Simulation summary

According to PBEsol+D3(BJ), GeBiTe3 (R-3) has a mean atomic volume of 30.5 Å³/atom.

According to r2SCAN meta-GGA, ordered Sn0.4Ge0.6Se0.4Te0.6 (Imm2) has a mean atomic volume of 28.3 Å³/atom.